First-principles data

formula	space group	system	theory	remark	result
hexagonal Mg-Li compound Mg5Li	P-62m, no. 189	-	hybrid DFT (HSE06)	-	calculated band gap 0.0 eV
tetragonal yttrium gold phosphide YAuP2	I-4m2, no. 119	-	r²SCAN+rVV10	-	density of states within about 0.2 eV of the Fermi level 0.250 states/eV per atom; mean Fermi velocity 5.081 10⁵ m/s
tetragonal Li-Mg-La-Pd compound LiMgLaPd2	I-4m2, no. 119	[100] axis strained uniaxially by -0.8%	hybrid DFT (HSE06)	without LO-TO splitting	highest zone-center phonon frequency 373 cm⁻¹
orthorhombic Ta-Ru compound TaRu2	Cmmm, no. 65	-	HSE12	-	bulk modulus 294 GPa
rhombohedral ZnGa4P4S	R3m, no. 160	-	PET-MAD-S 1.6 (machine-learned potential)	-	shear modulus (Hill average) 46.50 GPa; Young's modulus (Hill average) 116.0 GPa; elastic constant C11 147.9 GPa; elastic constant C12 44.92 GPa; elastic constant C13 36.04 GPa; elastic constant C33 157.3 GPa
hexagonal BiTeF	P63mc, no. 186	-	r²SCAN+D3(BJ)-ATM	-	mean electronic relative permittivity 8.085; long-wavelength refractive index (mean over directions) 2.844
tetragonal magnesium tin nitride MgSnN2	I-42d, no. 122	-	hybrid DFT (HSE06)	-	mean electron effective mass 0.19 electron masses
Lu2RhNi3	R-3m	-	vdW-DF-cx	-	density of states within about 0.2 eV of the Fermi level 0.931 states/eV per atom
tetragonal LuSi2NbO8	I-4m2, no. 119	-	DD-r²SCANH	-	calculated band gap 5.1 eV
Ca3LaFe4C4	I4mm	-0.5% biaxial strain in the (100) plane	DFT (r2SCAN)	-	density of states within about 0.4 eV of the Fermi level 0.719 states/eV per atom; energy relative to the unstrained cell 0.521 meV/atom; mean in-plane stress, positive in tension -0.922 GPa
monoclinic Li3ClIBr	Cc, no. 9	-	r²SCAN+SOC	-	calculated band gap 4.9 eV
monoclinic Hg2Ge2P3As	C2, no. 5	-	r²SCAN+rVV10	-	formation energy 0.0 eV per atom